First-principles data

compound  case  functional  remark  result
amorphous In-Ga-Zn oxide (In:Ga:Zn = 3:1:1)  O atom (bonded to 4 In; 3.89 Å from the defect) at an O vacancy (charge +2; the missing O was bonded to 4 In; nearest metals In at 2.2 Å, In at 2.4 Å, In at 2.5 Å, In at 2.8 Å and Zn at 3.3 Å)  LAK on r2SCAN geometries  such values missed their lab check; a learned potential made the glass; includes a lasting rearrangement of the glass  ¹⁷O QCC (C_Q) -2.47 MHz
amorphous oxide with a metal composition of In:Ga:Zn = 2:3:1  O atom (bonded to 1 In and 2 Ga; 3.01 Å from the defect) at interstitial H (charge -1; as a hydroxyl; nearest metals Ga at 2.1 Å, Ga at 2.3 Å, In at 2.4 Å, Zn at 2.7 Å and Zn at 3.2 Å)  r2SCAN  such values missed their lab check; a learned potential made the glass; the structure isn't a minimum in HSE06; metals trap two of the electrons, and in HSE06 such forms are almost never as stable as charge +1  ¹⁷O QCC (C_Q) 5.93 MHz; asymmetry parameter η of the electric field gradient tensor 0.23
amorphous GaZnO_x (Ga/Zn = 1/1)  O atom (bonded to 1 Ga and 2 Zn; 3.65 Å from the defect) at interstitial H (charge +1; as a hydroxyl; nearest metals Zn at 2.3 Å, Ga at 2.6 Å, Ga at 2.6 Å, Zn at 2.6 Å and Zn at 2.7 Å)  HSE06 on r2SCAN geometries  such values missed their lab check; a learned potential made the glass  ¹⁷O QCC (C_Q) 4.97 MHz
amorphous In-Ga oxide (In:Ga = 1:5)  O atom (bonded to 1 In and 2 Ga; 3.63 Å from the defect) at interstitial H (charge -1; as a hydroxyl; nearest metals Ga at 2.6 Å, In at 2.7 Å, Ga at 2.8 Å, Ga at 2.9 Å and Ga at 3.2 Å)  r2SCAN  such values missed their lab check; a learned potential made the glass; metals trap two of the electrons, and in HSE06 such forms are almost never as stable as charge +1; includes a lasting rearrangement of the glass  ¹⁷O QCC (C_Q) 5.57 MHz; asymmetry parameter η of the electric field gradient tensor 0.16